Simulation summary

Compound & Space group & System & Method & Remark & Young's modulus (at small strain) [GPa] \\
\hline
NbN & Fm$\bar{3}$m & under uniaxial compression along [111], all other stress components relaxed & r2SCAN & in r2SCAN the structure is unstable, or nearly so, even before it's strained & 184 \\